DFT results

Calculations on LiSbF$_6$ [No. 225] with PBEsol (remark: doubtful) yield a hole mass (harmonic mean over directions) of 3.076 m_e.

Calculations on TlNbOBr$_4$ [No. 5] ((010) biaxial strain, ε = +1.6%) with r²SCAN+rVV10 yield a hole mass (harmonic mean over directions) of 0.599 m_e, an energy relative to the unstrained cell of 1.436 meV/atom and a mean in-plane stress, positive in tension of 0.593 GPa.

With rVV10, we obtain for CH$_8$N$_4$O$_4$Te [No. 2] ((100) biaxial strain, ε = +1%) a hole mass (harmonic mean over directions) of 2.856 m_e, an energy relative to the unstrained cell of 0.084 meV/atom and a mean in-plane stress, positive in tension of 0.100 GPa.

Calculations on α-CuGaO$_2$ (+0.75% [11$\bar{2}$0] uniaxial strain) with HSE06 (remark: doubtful) yield a hole mass (harmonic mean over directions) of 2.175 m_e.